Computed values

Compound, Symmetry, System, Functional, Calculated Eg^dir [eV]
(001)-oriented NaKTe surface, Pnma, film thickness 18.8 Å, PBE0@PBE, 3.212